[r2SCAN+U+rVV10 shifted to the HSE06 gap] BaMnH2Cl8 [#12]: calculated optical absorption onset relative to Eg = 0.02 eV, direct absorption onset at α = 10 μm⁻¹ = 2.69 eV, optical absorption coefficient for vertical transitions at a wavelength of 589 nm = 1.2 per μm, ideal PCE at 0.5 μm absorber thickness (direct transitions only) = 18.4 %